According to DD-RSH-CAM, Cr on Si's site in diamond cubic Si (Fd-3m) (remark: may be too deep; unreliable, as a larger cell changes the relaxation energy greatly; this method missed its lab check on levels) has a reorganisation energy λ for hole capture by a centre of charge -1 of 0.19 eV. According to r²SCAN+rVV10, the band of the torsion of OH bonded to Hf (one mode per cell) at the reacting site before the step O-H* + ZrCl4 → O-ZrCl3* + HCl on hydroxyl-terminated monoclinic HfO2(-111) with 2.3 terminal and 2.3 bridged OH per nm² (lateral cell size 1.3 nm²) (remark: not checked against measurements) has a surface-normal component of the infrared intensity per cell of 51 km/mol. At the PBEsol level, silicon at the coincidence-lattice interface between Cu(111) and the Al-terminated (0001) face of wurtzite-structure AlN (areal solute density 1/0.72 nm⁻², commensurate 13:9 surface cells, θ = 13.9°, ε(AlN) = -2.2%, -2.2%) (remark: not checked against measurements; an idealized interface, with no sites tried inside the AlN) shows a min E_seg vs. substitutional solute in bulk Cu (E_seg < 0: segregation favored) of -0.19 eV. At the B2GP-PLYP-D3(BJ)//ωB97X-D3(BJ) level, the gas-phase dissociative ionization e⁻ + SeH(NEt2) → SeH + NEt2⁺ (rearranged) + 2 e⁻ (remark: not checked against measurements) shows a thermodynamic threshold (T = 0 K) of 7.05 eV. At the rev-vdW-DF2 level, the band of the Ga-O stretch of O bonded to Ga and Mo (mixed with the skeletal bend at Mo bonded to Cl and three O; one mode per cell) at the reacting site after the step O-H* + MoO2Cl2 → O-MoO2Cl* + HCl on GaAs(110), with one OH on each top Ga and one H on each top As (1.4 nm² cell) (remark: not checked against measurements; the product may have lower forms) shows a surface-normal component of the infrared intensity per cell of 1.3 km/mol. At the RPBE//rev-vdW-DF2 level, ScCl3(ad) → ScCl2(ad) + Cl(ad) on Al/Sc-terminated Al3Sc(111) precovered with CH3CH(CH2)CH3 at 3.4 × 10¹⁴ cm⁻² (simulation cell of 1.16 nm² in the surface plane) (remark: the saddle has no imaginary mode on a rigid slab; the layer rearranges into a higher form than its reference, and a lower one may exist) shows a transition-state level on the energy profile, with the gas-phase reactant as zero of 1.14 eV and a transition-state destabilisation relative to the clean surface, both energies referenced to the gas (positive = less stable) of 2.26 eV. According to PBEsol, the band of the Hf-Cl stretch of Cl bonded to Hf (one mode per cell) at the reacting site after the step O-H* + HfCl4 → O-HfCl3* + HCl on amorphous Al2O3 with 7.2 OH per nm² (1.1 nm² cell) (remark: not checked against measurements; one small patch, and a learned potential made the glass; other bonds also changed, which the equation doesn't show; the product may have lower forms; less sure, as it couples to atoms that were held; rough, from few k-points) has an in-plane IR intensity per cell (x + y) of 23 km/mol. At the LAK on r²SCAN geometries level, an O atom (bonded to 2 Ga and 1 Zn; 2.98 Å from the defect) at an O vacancy holding one H (charge +1; as H on metal; the missing O was bonded to 3 Ga; nearest metals Ga at 1.6 Å, Ga at 2.7 Å, Ga at 3.2 Å, Ga at 3.4 Å and Zn at 3.4 Å) in amorphous oxide of Ga and Zn in the atomic ratio 2:1 (remark: such values missed their lab check; a learned potential made the glass) shows a ¹⁷O quadrupole coupling constant (C_Q) of 4.98 MHz. At the rev-vdW-DF2 level, AlH(CH3)2* → AlH(CH3)* + CH3* on F-precovered, Al-terminated Al3Ti(110) (15.0 F/nm²) (simulation cell of 1.4 nm² in the surface plane) (remark: the layer has a lower arrangement that the search missed; the barrier may be too high, as the path starts above the reactants' lowest state; the saddle has no imaginary mode on a rigid slab; the surface itself rearranges; the layer rearranges into a higher form than its reference, and a lower one may exist; may include a further rebuilding of the surface; the saddle is mainly another motion than the bond's breaking) shows a d(Al–C) at the transition state for the bond being cleaved of 2.36 angstrom, a transition-state net Bader charge of the adsorbate of 0.13 e and a zero-point energy correction to the forward activation energy of 0.00 eV. At the rev-vdW-DF2 level, Al(EtCp)I adsorbed on Al-terminated NiAl(100) (remark: an adsorbate's ring lies on the surface, and has nearly left its metal) shows a nearest-neighbor distance from adsorbate Al to surface Al of 2.54 angstrom, a shortest adsorbate-to-substrate C–Al bond distance of 2.03 angstrom, a shortest adsorbate-to-substrate I–Al bond distance of 2.84 angstrom, a largest C-C bond length inside the adsorbate of 1.57 angstrom, a d(Al–C) in the adsorbate of 1.99 angstrom and a d(Al–I) in the adsorbate of 2.74 angstrom. At the r²SCAN level, a tantalum–carbon defect pair (Ta_{Hf}–C_{O}) in ordered Hf0.5Zr0.5O2 (Pc, no. 7) (alloy with ordered site occupancies, energetically preferred defect structure taken separately for each charge) (remark: its two charges lie on unlike sites or axes; not checked against measurements) shows an E(+3/−1) - E_VBM of 2.02 eV, a shift per unit pressure of the (+3/-1) defect level measured from the valence band edge, ET − EV of -2 meV/GPa and a ∂(E_CBM − ε(+3/-1))/∂P of 15 meV/GPa. At the B2GP-PLYP-D3(BJ)//ωB97X-D3(BJ) level, gaseous Fe(CO)3(PF3) (name: tricarbonyl(trifluorophosphine)iron) (remark: not checked against measurements; spin-contaminated) shows an anion VDE of 2.91 eV. At the HSE06 level, an O vacancy near the interface of Al2O3 on In0.5Ga0.5As(110) (0.3 Å into the amorphous Al2O3 from interface 1, the upper (110) face of In0.5Ga0.5As against Al2O3) (remark: one site in one model; shallow levels aren't counted; includes a wider rearrangement of the stack) shows a stable charge state across the In0.5Ga0.5As band gap of 0.00 e. At the DD-PBE0 on HSE06 geometries level, osmium substituting for titanium (Os_{Ti}) in antiferrodistortive SrTiO3 (charge +1, spin 3/2, about C1 symmetry, nucleus: Os with 6 O at 1.93 to 1.96 Å, part of the defect and with the most spin) (remark: transition-metal guests' couplings missed their lab check; much of the isotropic part may be the PAW potential's error; the PAW potential made test molecules' isotropic parts too large; some of the distortion may be the host's own; the orbital term is left out, and may be large; the isotropic part lacks core polarization) shows an isotropic hyperfine parameter a of ¹⁸⁹Os of -314 MHz. According to RPBE//r²SCAN+rVV10, the ligand transfer F* + AlCl(CH3)2 → Cl* + AlF(CH3)2, which hands Cl to a top In atom (originally bonded to 6 F; already with 1 Cl in place of as many F) on (01-12) surface of InF3 (lateral cell area of 1.17 nm²) (remark: not checked against measurements) has an E_ads of the reactant prior to reaction (more negative = stronger binding) of -1.18 eV. At the r²SCAN-D4//rev-vdW-DF2 level, the sublimation 1/2 Fe2(iPr-amd)4(s) → FeC16H34N4(g) (molecular crystal, SG C2/c, 2 f.u./primitive cell) (remark: the same calculation in rev-vdW-DF2 missed its lab check on differences between like compounds) shows an electronic energy change on sublimation (no vibrational terms) of 138.3 kJ mol⁻¹ and a sublimation enthalpy at 298 K, estimated as the static lattice energy magnitude minus 2RT of 133.3 kJ mol⁻¹. According to rev-vdW-DF2, RhF6(ad) → RhF5(ad) + F(ad) on Al/Rh-terminated RhAl(110) precovered with CH3CH(CH2)CH3 at 3.0 × 10¹⁴ cm⁻² (simulation cell of 1.01 nm² in the surface plane) (remark: further bonds break past the saddle) has a d(Rh–F) at the transition state for the bond being cleaved of 2.40 angstrom, an imaginary frequency of the transition state (magnitude, rigid slab) of 19 cm-1 and a transition-state net Bader charge of the adsorbate of -3.16 e. According to r²SCAN, an O atom (bonded to 1 In and 2 Ga; 3.19 Å from the defect) at interstitial H (charge -1; as H on metal; nearest metals Ga at 1.5 Å, In at 2.5 Å, Ga at 2.8 Å, Ga at 2.9 Å and Ga at 3.2 Å) in amorphous oxide of In and Ga in the atomic ratio 1:5 (remark: such values missed their lab check; a learned potential made the glass; usually not the lowest form at this charge) has a ¹⁷O quadrupole coupling constant (C_Q) of 5.23 MHz and a quadrupolar asymmetry parameter ηQ of 0.28. At the LAK on r²SCAN geometries level, an O atom (bonded to 3 In and 1 Ga; 2.35 Å from the defect) at an O vacancy (charge +2; the missing O was bonded to 2 In and 2 Ga; nearest metals In at 2.1 Å, Ga at 2.2 Å, In at 2.2 Å, Ga at 2.5 Å and Ga at 3.7 Å) in amorphous oxide of In and Ga in the atomic ratio 2:1 (remark: such values missed their lab check; a learned potential made the glass) shows a ¹⁷O quadrupole coupling constant (C_Q) of 3.72 MHz. At the HSE06 level, Ga replacing Si near the interface of Si3N4 on the polar GaN surfaces (0.8 Å into the amorphous Si3N4 from interface 2, the N face, (000-1), of GaN against Si3N4, at a site bonded to 4 N) (remark: one site in one model; shallow levels aren't counted) shows a stable charge state at the VBM of GaN of 0.00 e and a stable charge state at the CBM of GaN of -1 e. According to PBEsol, the band of the bend of NH bonded to three Al (the 3rd highest in wavenumber of 4 such; 2 modes per cell) at the reacting site before the step N-H* + N-Hf(NH2)3* → (N)2Hf(NH2)2* + NH3 (earlier: HfCl4 binds at N-H and loses Cl as HCl, then NH3 replaces the grafted group's Cl with NH2, releasing HCl (three times)) on (10-10) face of AlN whose topmost Al atoms each carry one NH2 and whose topmost N atoms each carry one H (lateral cell size 0.9 nm²) (remark: not checked against measurements; another conformer than in r2SCAN+rVV10; rough, from few k-points) has an in-plane IR intensity per cell (x + y) of 190 km/mol. At the PBEsol at r²SCAN's lattice level, Si on In's site in CuAu-I ordered InGaAs2 (P-4m2) (In and Ga in alternate (001) planes (the real alloy is mostly random), charge +1, D2d symmetry) shows a Si–As separation averaged over 4 neighbours of the defect's silicon atom (64-site supercell, single-k-point sampling) of 2.427 angstrom. According to LC-ωPBE-D3(BJ)/SMD//B3LYP-D4, the aqueous oxidation of the Si-P bond of SiH2(OH)-PH2 (a cluster model of phosphorus-doped silicon) by ClO⁻ (3 more waters included explicitly, 1 mol dm⁻³ etchant, oxidation proceeds stepwise) (remark: this method missed its lab check; only the oxidant's O transfer was searched, and its Cl transfer may be much faster) has a ΔG‡(25 °C, largest rise from reactants or any earlier minimum) of 66.3 kJ mol⁻¹ and a base-10 logarithm of the per-bond Eyring rate in s⁻¹ at 25 °C and an etchant concentration of 1 mol L⁻¹ of 1.2. At the HSE06 level, an N vacancy near the interface of Si3N4 on polar Al0.25Ga0.75N surfaces (Al0.25Ga0.75N side of interface 2, the N-face (000-1) of Al0.25Ga0.75N facing Si3N4, 5.9 Å in, 2 Al and 2 Ga neighbours) (remark: one site in one model; this method missed its lab check) shows an ε(0/-1) − E_VBM, a-Si3N4 of 3.18 eV and a CTL (0/-1) depth below the a-Si3N4 CBM of 1.26 eV.